Crystal	Case	Functional	Remark	Result
the gas-phase reaction ZrCp2Me2 + NH3 → ZrCp2Me(NH2) + CH4	-	CCSD(T)//PBE0-D3(BJ)	not checked against measurements	reaction enthalpy at 298 K -108.8 kJ mol⁻¹
otherwise Cl-covered Si(001)-2×1	reaction NH3(g) → NH2* + H* (dissociative adsorption) at the two atoms of one dimer (bare Si and bare Si), 2.36 nm² cell	r2SCAN+rVV10	-	zero-point vibrational energy (ZPVE) correction to the barrier from the adsorbed state -0.21 eV; zero-point energy of the transition state relative to that of the isolated reactants -0.06 eV; zero-point vibrational energy (ZPVE) correction to the adsorption energy prior to reaction 0.15 eV; zero-point correction to the reaction energy (from the separated reactants to the product) -0.01 eV
loss of one H atom from adsorbed H₂O to the Ru(101̄5) surface, leaving OH* and H*, at an oxygen precoverage of 13.3 atoms per nm²	1.35 nm² surface supercell	RPBE//rev-vdW-DF2	the layer rearranges into a higher form than its reference, and a lower one may exist; the barrier may be too high, as the path starts above the reactants' lowest state; the search may have missed a lower arrangement of the layer	reverse barrier height, Eb,rev, from products at infinite separation on the surface 0.47 eV
low-density amorphous InGaZnO₄ (5.24 g/cm³)	O atom (bonded to 2 In and 2 Zn; 3.35 Å from the defect) at an O vacancy holding one H (charge -1; as H on metal; the missing O was bonded to 1 In, 1 Ga and 1 Zn; nearest metals Ga at 1.7 Å, Zn at 1.9 Å, Zn at 2.9 Å, In at 3.2 Å and In at 3.6 Å)	LAK on r2SCAN geometries	such values missed their lab check; a learned potential made the glass; it may ionize in a larger cell; metals trap two of the electrons, and in HSE06 such forms are almost never as stable as charge +1	¹⁷O quadrupolar coupling constant C_Q 2.85 MHz
AlClI2 adsorbed on Al/Rh-terminated RhAl(110)	-	r2SCAN+rVV10//rev-vdW-DF2	the same calculation in rev-vdW-DF2 missed its lab check on binding energies; a pose with a barely broken bond is lower; some starts fell apart, so it may be short-lived	harmonic Gibbs free energy of adsorption at 10 Pa and 200 °C -1.43 eV; harmonic Gibbs free energy of adsorption at 10 Pa and 300 °C -1.16 eV; harmonic Gibbs free energy of adsorption at 10 Pa and 400 °C -0.90 eV
a-SiO₂ on a-InGaZnO₄ (model 2)	In atom (bonded to 5 O at 2.08 to 2.33 Å; 3.6 Å into the amorphous InGaZnO4 from the interface) in a stack	DFT-HSE06	one small model of the interface	ground-state intrinsic atomic orbital (IAO) charge on the indium atom 1.21 e
single Bi atom on free-standing 1H-MoS₂ monolayer with a double O_S substitution at one S column	as adsorbed, periodic sheet model with 81 atoms	r2SCAN+rVV10	-	E_HOMO − E_vac (atom side) -5.16 eV; ε_LUMO relative to E_vac on the atom's side -4.42 eV
an O vacancy in amorphous In-Ga-Zn oxide (In:Ga:Zn = 3:2:1)	28 sampled sites that can trap electrons, Fermi level at the conduction band minimum	HSE06 (relaxed in HSE06)	a learned potential made the glass; not checked against measurements	share of sites most stable in charge state +2 68 %; share of sites most stable in charge state 0 32 %
adlayer of acac on Ni/Si-terminated NiSi(010) (axes b < a < c)	1.16 nm² cell, acac: acetylacetonate	rev-vdW-DF2	-	work function at a coverage of 0.9 per nm² 4.51 eV; adsorbate Bader charge, averaged over the adlayer, at 0.9 adsorbates/nm² -2.19 e; work function at a coverage of 1.7 per nm² 4.12 eV; adsorbate Bader charge, averaged over the adlayer, at 1.7 adsorbates/nm² -2.17 e; work function at a coverage of 2.6 per nm² 4.00 eV; adsorbate Bader charge, averaged over the adlayer, at 2.6 adsorbates/nm² -2.02 e
amorphous Si3N4 with 4.3 NH2 and 4.3 NH per nm²	trimethoxy(propyl)silane adsorbed, 1.16 nm² cell	transition-state theory on HSE06-D3(BJ)//r2SCAN+rVV10	not checked against measurements; one patch of a glass that a learned potential made; the slab has a lower form	Arrhenius activation energy for molecular desorption (250 °C) 0.86 eV; base-10 logarithm of the rate constant for desorption of the intact molecule in s⁻¹ at 150 °C 9.3; base-10 logarithm of the rate constant for desorption of the intact molecule in s⁻¹ at 250 °C 11.3; base-10 logarithm of the rate constant for desorption of the intact molecule in s⁻¹ at 350 °C 12.6
gas-phase dissociative ionization e⁻ + CH2(SiMe3)2 → (CH3)3SiCH2Si(CH2)(CH3)2 + H⁺ + 2 e⁻	parent molecule: bis(trimethylsilyl)methane	ωB97M-V//ωB97X-D3(BJ)	not checked against measurements	Eth (thermochemical, 0 K) 17.75 eV
gas-phase reaction SiMe2(OMe)2 + HF → SiMeF(OMe)2 + CH4	-	ωB97M-V//PBE0-D3(BJ)	not checked against measurements; the barrier from the reactants' complex may be much higher	enthalpy of activation at 298 K (one step, relative to separated reactants) 126.2 kJ mol⁻¹; activation Gibbs energy ΔG‡ at 298 K and 1 bar for a single step, with separated reactants as the zero of energy 172 kJ mol⁻¹; activation Gibbs energy ΔG‡ at 500 K and 1 bar for a single step, with separated reactants as the zero of energy 204 kJ mol⁻¹; activation Gibbs energy ΔG‡ at 700 K and 1 bar for a single step, with separated reactants as the zero of energy 235 kJ mol⁻¹
a-InGaZnO (In:Ga:Zn = 1:3:6)	O atom (bonded to 2 Ga and 1 Zn; 2.86 Å from the defect) at an O vacancy holding two H (charge +2; as one H on metal and a hydroxyl; the missing O was bonded to 1 In, 1 Ga and 1 Zn; nearest metals Ga at 2.1 Å, Zn at 2.5 Å, In at 2.7 Å, Zn at 3.3 Å and Ga at 3.5 Å)	DFT-r2SCAN	such values missed their lab check; a learned potential made the glass	¹⁷O quadrupolar coupling constant C_Q 4.83 MHz; asymmetry parameter η of the electric field gradient tensor 0.47
clean NiAl(110) surface	surface Ni atom (bonded to 6 Al and 4 Ni, and to Cl of the adsorbate; 0.2 Å below the adsorbate-free surface's top heavy atom; one of 2 alike) beside reacted SnCl4 (split into Cl3Sn (on Al and Ni) and Cl (on Al and Ni)), surface coverage 1.08 nm⁻²	r2SCAN+rVV10	other products may be lower	length of the shortest nickel–aluminum bond 2.38 Å; longest Ni–Al bond 2.63 Å; shortest Ni–Ni bond length 2.73 Å; largest bonded Ni–Ni distance 2.84 Å; surface–adsorbate Ni–Cl bond length 2.55 Å
thermal ALD Mo on Mo(111), pulse sequence MoOCl₄ → O₂ → H₂	doses: 10 Pa for 2 s then 100 Pa for 10 s then 100 Pa for 10 s, with 5 s purges	a mean-field microkinetic model on rev-vdW-DF2 (worse than guessing on published processes)	this model missed its lab check; saturation is unsure, as dense layers rebuild the surface; etching; that may be false, as this functional puts deposition too far uphill	net growth per cycle (GPC) of Mo at 300 °C -3.9 atoms/nm²; net growth per cycle (GPC) of Mo at 400 °C -9.3 atoms/nm²
amorphous HfO2 with 6.7 OH per nm², after replacing 1.7 OH per nm² by F	reaction OH(surface) + HF(g) → F(surface) + H2O(g), 1.20 nm² cell	(RPA+rSE)@PBEsol//r2SCAN+rVV10	not checked against measurements; one patch of a glass that a learned potential made; rSE may overbind here	ΔEr averaged over coverage from 0 to this value -0.65 eV